Task: estimate the GFN1-xTB (tight binding) result for SnGe₉ (R3m, #160) (-2.4% uniaxial strain parallel to [1-100]) (remark: doubtful: the k-mesh, or the interpolation on it, may be too coarse).
Answer: density of states within about 0.2 eV of the Fermi level 0.064 states/eV per atom